DFT results

r2SCAN-D4/SMD//B3LYP-D4 run on Si-O bond breaking by the HF/H3O⁺ pair in the water-solvated Si(CH3)(OH)2-OSiH3 cluster model of a low-dielectric-constant organosilicate, microsolvated by 3 additional H2O, c(preassociated etchant) = 1 mol/L, competing associative path, not the lowest path found (remark: this method missed its lab check) finished: Gibbs energy of activation at 25 °C taken as the largest increase from the reactants or any preceding minimum = 62.3 kJ mol⁻¹
ωB97M-V/C-PCM//B3LYP-D4 run on the aqueous cleavage of the Ge-O bond of GeH2(SiH3)-OH (a cluster model of SiGe) by F⁻, 3 further explicit waters, etchant at 1 mol/L, an alternative to the lowest path found, associative path (remark: this method missed its lab check; rough, as a constrained structure stands in for a saddle) finished: Gibbs energy of activation at 25 °C taken as the largest increase from the reactants or any preceding minimum = 90.7 kJ mol⁻¹
ωB97M-V/C-PCM//B3LYP-D4 run on splitting of Si(SiH3)(SnH3)(OH)-SiH3 (a cluster standing in for SiGeSn) at its Si-Si bond by HF in water, 1 M etchant, 3 more waters treated explicitly, associative channel (remark: this method missed its lab check; a structure keeps a stray imaginary mode) finished: Gibbs energy of activation at 25 °C taken as the largest increase from the reactants or any preceding minimum = 109.0 kJ mol⁻¹, log10 of the reaction rate per bond in 1/s from the Eyring equation at 25 °C with 1 M etchant = -6.3
r2SCAN-D4/SMD//B3LYP-D4 run on Si-C hydrolysis step in acidic wet etching of low-k OSG (modeled by the Si(OSiH3)3-CH3 cluster) with aqueous H3O⁺, reactants plus 3 explicit H2O, etchant conc. 1 M, direct non-adduct route (remark: this method missed its lab check; probably too high, as the hydronium must stay beside the bond) finished: Gibbs energy of activation at 25 °C taken as the largest increase from the reactants or any preceding minimum = 191.1 kJ mol⁻¹, log10 of the reaction rate per bond in 1/s from the Eyring equation at 25 °C with 1 M etchant = -20.7
r2SCAN-D4/SMD//B3LYP-D4 run on the aqueous cleavage of the Ge-Si bond of GeH(SiH3)F-SiH3 (a cluster model of SiGe) by HF2⁻, 3 further explicit waters, etchant at 1 mol/L, associative path (remark: this method missed its lab check; rough, as its top isn't a saddle; ωB97M-V's barriers for Ge and SiGe are far above those from measured etch rates) finished: Gibbs energy of activation at 25 °C taken as the largest increase from the reactants or any preceding minimum = 142.7 kJ mol⁻¹, log10 of the reaction rate per bond in 1/s from the Eyring equation at 25 °C with 1 M etchant = -12.2
ωB97M-V/C-PCM//B3LYP-D4 run on aqueous reaction in which water splits the P-O bond of PO(OH)2-OSi(OH)3 (a molecular model of phosphosilicate glass), 3 further explicit waters, in pure water, a second alternative to the lowest path found, dissociative path (remark: this method missed its lab check; rough, as a constrained structure stands in for a saddle) finished: Gibbs energy of activation at 25 °C taken as the largest increase from the reactants or any preceding minimum = 169.0 kJ mol⁻¹
DLPNO-CCSD(T)/CBS//B3LYP-D4 plus ωB97M-V/SMD solvation run on aqueous-phase Si–N bond scission via acidic hydrolysis with H3O⁺ at the Si(NH2)2-NH site of a Si(NH2)2NH(SiH2NH) ring cluster representing silicon nitride, etchant conc. 1 M, 3 added explicit waters, 2nd alternate to the lowest path located, associative type (remark: this method missed its lab check; a structure keeps a stray imaginary mode; ωB97M-V's Si-N barriers are far below those from measured etch rates) finished: Gibbs energy of activation at 25 °C taken as the largest increase from the reactants or any preceding minimum = 18.2 kJ mol⁻¹
ωB97M-V/C-PCM//B3LYP-D4 run on aqueous cleavage of the Si-O bond of SiF3-OSO2OH (a cluster model of SiO2 in sulfuric acid) by F⁻, 3 extra explicit H2O, [etchant] = 1 M, associative alternative to the lowest pathway found (remark: this method missed its lab check) finished: Gibbs energy of activation at 25 °C taken as the largest increase from the reactants or any preceding minimum = 19.6 kJ mol⁻¹